Task: estimate the LDA result for Ta₅Fe intermetallic (space group P4/mmm).
Answer: electronic DOS in a window of about ±0.2 eV centered on the Fermi energy 0.858 states/eV per atom, spin polarization ratio near the Fermi energy 3.83 % and maximum site-projected spin moment 0.595 μB

Task: estimate the PBEsol result for lanthanum nickel germanide (La₂Ni₃Ge) (space group P-6m2).
Answer: electronic DOS in a window of about ±0.2 eV centered on the Fermi energy 0.669 states/eV per atom, Voigt–Reuss–Hill shear modulus 28.06 GPa, Young's modulus (Voigt–Reuss–Hill average) 76.76 GPa, elastic stiffness constant C11 148.7 GPa, elastic stiffness constant C12 102.8 GPa and elastic stiffness constant C13 67.99 GPa

Task: estimate the LDA result for Au3Sn2In (space group P-6m2).
Answer: electronic DOS in a window of about ±0.2 eV centered on the Fermi energy 0.337 states/eV per atom

Q: What does SCAN give for V₂Re intermetallic (space group P-3m1)?
A: The electronic DOS in a window of about ±0.2 eV centered on the Fermi energy is 0.606 states/eV per atom and the avg. Fermi velocity vF is 4.974 10⁵ m/s.

Task: estimate the HSE06 result for strontium silver lead sulfide (SrAg₂PbS₄) (space group I-42m).
Answer: electronic DOS in a window of about ±0.2 eV centered on the Fermi energy 0.465 states/eV per atom

Task: estimate the TASK result for Sn3Si6C (space group Imm2) (+3% biaxial strain in the (001) plane).
Answer: electronic DOS in a window of about ±0.2 eV centered on the Fermi energy 0.138 states/eV per atom

Task: estimate the r2SCAN result for W2CuPt (space group Pmmm).
Answer: electronic DOS in a window of about ±0.2 eV centered on the Fermi energy 0.499 states/eV per atom, avg. Fermi velocity vF 5.215 10⁵ m/s, orientationally averaged unscreened plasma frequency 5.783 eV and ρ0λ averaged over transport directions 10.14 10⁻¹⁶ Ω m²

Q: What does LDA give for La₄Mg₃Ga intermetallic (space group R-3m)?
A: The electronic DOS in a window of about ±0.2 eV centered on the Fermi energy is 1.089 states/eV per atom.

Q: What does LDA give for Ca₃Mg intermetallic (space group P-6m2)?
A: The electronic DOS in a window of about ±0.2 eV centered on the Fermi energy is 1.197 states/eV per atom.

Q: What does LDA give for copper monotelluride (space group P4₂/mnm)?
A: The electronic DOS in a window of about ±0.2 eV centered on the Fermi energy is 0.838 states/eV per atom.

Q: What does HSE06 give for tungsten oxytribromide (space group C2/m) (+2% uniaxial strain along [100])?
A: The electronic DOS in a window of about ±0.2 eV centered on the Fermi energy is 0.464 states/eV per atom.

Q: What does HISS give for WNbC2 (space group Pmm2) (on the lattice of WMoC2)?
A: The electronic DOS in a window of about ±0.2 eV centered on the Fermi energy is 0.447 states/eV per atom and the avg. Fermi velocity vF is 4.727 10⁵ m/s.

Q: What does r2SCAN+SOC give for TiPt₅ intermetallic (space group Cmmm)?
A: The electronic DOS in a window of about ±0.2 eV centered on the Fermi energy is 0.742 states/eV per atom.

Task: estimate the optB88-vdW result for NiAs-type niobium monosulfide (+2% uniaxial strain along [1-100]).
Answer: electronic DOS in a window of about ±0.2 eV centered on the Fermi energy 0.693 states/eV per atom, avg. Fermi velocity vF 5.018 10⁵ m/s, ΔE vs. the undeformed cell 2.683 meV per atom and axial stress under uniaxial loading (tensile positive) 3.084 GPa

Q: What does LAK give for ZrIr₂Ga intermetallic (space group P4/mmm)?
A: The electronic DOS in a window of about ±0.2 eV centered on the Fermi energy is 0.317 states/eV per atom.

Q: What does r2SCAN give for NbGeP (space group P4/nmm)?
A: The electronic DOS in a window of about ±0.2 eV centered on the Fermi energy is 0.259 states/eV per atom.